When CuF6RbZn in No. 74 is calculated with r²SCAN shifted to the HSE06 gap, the refractive index at 589 nm (along a) is 1.79, the refractive index at 589 nm (along b) is 1.81 and the refractive index at 589 nm (along c) is 1.78.

When H8Mn5O12S in No. 2 is calculated with r²SCAN+U, the energy of formation is -1.6 eV per atom.

When Fe6GdSn6 in No. 63 is calculated with DFT-r2SCAN, the nearest neighbours (Fe–Fe) is 2.71 Å, the nearest neighbours (Fe–Sn) is 2.73 Å and the nearest neighbours (Gd–Sn) is 3.06 Å.

When BPd8Sn2 in No. 71 is calculated with DFT-r2SCAN, the reflectance (450 nm) is 52 %, the reflectance (550 nm) is 56 %, the reflectance (633 nm) is 58 % and the reflectance (650 nm) is 59 %.